First-principles data

We ran PBEsol+DMFT on NiAgAs in F-43m and found that its max. long-lived d moment (PM state) is 0.109 μ_B, its largest instantaneous d-shell magnetic moment is 0.996 μ_B and its quasiparticle mass enhancement is 1.339.
When CoNi3 in #187 (+1% biaxial strain in the (0001) plane) is calculated with PBEsol+DMFT, the max. long-lived d moment (PM state) is 1.039 μ_B, the largest instantaneous d-shell magnetic moment is 1.697 μ_B and the quasiparticle mass enhancement is 2.406.
We ran PBEsol+DMFT on B19 TiPt in Pmma (+2% biaxial strain in the (100) plane) and found that its max. long-lived d moment (PM state) is 0.241 μ_B, its largest instantaneous d-shell magnetic moment is 1.619 μ_B and its quasiparticle mass enhancement is 1.220.
When MnAuNiAl in #47 (on the lattice of MnRhNiAl) is calculated with PBEsol+DMFT, the max. long-lived d moment (PM state) is 3.358 μ_B and the largest instantaneous d-shell magnetic moment is 3.528 μ_B.
We ran PBEsol+DMFT on cubic perovskite BaMoO3 and found that its max. long-lived d moment (PM state) is 0.590 μ_B, its largest instantaneous d-shell magnetic moment is 1.803 μ_B and its quasiparticle mass enhancement is 1.599.
When Fe5Ir4 in #139 (+2.4% shear strain between [110] and [001]) is calculated with PBEsol+DMFT (remark: not the ground state), the max. long-lived d moment (PM state) is 1.126 μ_B, the largest instantaneous d-shell magnetic moment is 2.107 μ_B and the quasiparticle mass enhancement is 2.083.
When MoMnAs in #129 is calculated with PBEsol+DMFT (remark: not the ground state), the max. long-lived d moment (PM state) is 2.856 μ_B and the largest instantaneous d-shell magnetic moment is 3.194 μ_B.
We ran PBEsol+DMFT on Ni3GeS2 in #194 and found that its max. long-lived d moment (PM state) is 0.190 μ_B, its largest instantaneous d-shell magnetic moment is 1.043 μ_B and its quasiparticle mass enhancement is 1.500.
We ran PBEsol+DMFT on CaCoNiGe2 in #119 (-3% biaxial strain in the (001) plane) and found that its max. long-lived d moment (PM state) is 0.274 μ_B, its largest instantaneous d-shell magnetic moment is 1.409 μ_B and its quasiparticle mass enhancement is 1.354.
We ran PBEsol+DMFT on Ti2RuNiSb2 in I-42d and found that its max. long-lived d moment (PM state) is 0.033 μ_B and its largest instantaneous d-shell magnetic moment is 1.598 μ_B.
When Ba4NiAsO8 in #65 (on the lattice of Ba4NiSbO8) is calculated with PBEsol+DMFT, the max. long-lived d moment (PM state) is 1.088 μ_B and the largest instantaneous d-shell magnetic moment is 1.413 μ_B.
When Cr4Cu2CN in #25 (+1.5% uniaxial strain along [001]) is calculated with PBEsol+DMFT, the max. long-lived d moment (PM state) is 1.049 μ_B, the largest instantaneous d-shell magnetic moment is 2.331 μ_B and the quasiparticle mass enhancement is 1.684.